{"compound": "M-type hexaferrite BaFe12O19", "method": "HSEsol", "lattice constant a [Å]": 5.842, "lattice constant c [Å]": 22.925, "experimental value": "a = 5.89, c = 23.2 Å (magnetoplumbite)"}
{"compound": "Dy2O3", "space_group": "Ia-3", "method": "B3LYP", "lattice constant a [Å]": 10.693, "experimental value": "a = 10.67 Å (cubic)"}